crystal	symmetry	functional	remark	C11 [GPa]	C12 [GPa]	C13 [GPa]	C22 [GPa]	C23 [GPa]	C33 [GPa]
C6H8CaO7	C2/m	r2SCAN+rVV10	elastically unstable	79.4	28.0	20.4	87.9	16.1	34.3